Simulation summary

Compound  Symmetry  Method  Remark  Direction-averaged hole mass mh (harmonic mean) [mₑ]
AlCrO₂Cl₂  Pmm2  rVV10  doubtful  1.109
Cs2KInBr4  P2/m  TASK  doubtful  1.618